First-principles data

| formula | space group | method | shear modulus of elasticity [GPa] | Young modulus [GPa] |
|---|---|---|---|---|
| Zn₂Mn₂Nb₂O₉ | P3̄c1 | r2SCAN | 52 | 139 |